Formula  Space group  Theory  Debye temperature from elastic constants [K]
CoMnNi6  Amm2  SevenNet-l3i5 (machine-learned potential)  467.8